Calculated properties

B-for-Si substitution with extra H near the interface of a-SiO<sub>2</sub> capping a-InGaZnO<sub>4</sub> (model 2), 3.0 Å into the amorphous SiO2 from interface 1 / HSE06 hybrid DFT (remark: one site in one model; this method missed its lab check) / isotropic O-17 hyperfine coupling of the atom with the most spin (charge state +1) -41.4 MHz
V_Ga–3H near the a-Al<sub>2</sub>O<sub>3</sub>/a-InGa<sub>3</sub>Zn<sub>2</sub>O<sub>8</sub> interface, 2.2 Å into the amorphous InGa3Zn2O8 from interface 1 / HSE06 hybrid DFT (remark: one site in one model; this method missed its lab check) / isotropic O-17 hyperfine coupling of the atom with the most spin (charge state +1) -86.3 MHz
H added to a Ga vacancy near the interface of amorphous Al<sub>2</sub>O<sub>3</sub> on amorphous InGaZnO<sub>4</sub>, 2.2 Å into the amorphous InGaZnO4 from interface 1 / HSE06 hybrid DFT (remark: one site in one model; the passivant doesn't stay bonded at the defect; its depth differs with its charge; this method missed its lab check) / isotropic O-17 hyperfine coupling of the atom with the most spin (charge state +2) -40.6 MHz
V_O with 2 added F near the a-HfO<sub>2</sub>/a-InGaZnO<sub>4</sub> interface, 0.0 Å into the amorphous HfO2 from interface 1 / HSE06 hybrid DFT (remark: one site in one model; this method missed its lab check) / isotropic O-17 hyperfine coupling of the atom with the most spin (charge state +1) -59.4 MHz
regular O atom (as a self-trapping site) near the interface of amorphous HfO2 on amorphous In3GaZn2O8, 6.2 Å into the amorphous HfO2 from interface 2, at a site bonded to 2 Hf / HSE06 hybrid DFT (remark: one site in one model; this method missed its lab check) / isotropic O-17 hyperfine coupling of the atom with the most spin (charge state +1) -43.1 MHz
oxygen interstitial close to the amorphous Al<sub>2</sub>O<sub>3</sub>/amorphous InGaZn<sub>4</sub>O<sub>7</sub> interface, 1.4 Å into the amorphous Al2O3 from interface 2, bonded to 2 Al + 1 In at charge +1, bonded to 2 Al + 1 In at charge -2 / HSE06 hybrid DFT (remark: one site in one model; the defect moves or rebonds away from this site; this method missed its lab check) / isotropic O-17 hyperfine coupling of the atom with the most spin (charge state +1) -55.2 MHz
Ga substituting for Hf near the a-HfO<sub>2</sub>/a-InGaZn<sub>4</sub>O<sub>7</sub> interface, 0.7 Å into the amorphous HfO2 from interface 1, at a site bonded to 5 O / HSE06 hybrid DFT (remark: one site in one model; this method missed its lab check) / isotropic O-17 hyperfine coupling of the atom with the most spin (charge state 0) -38.8 MHz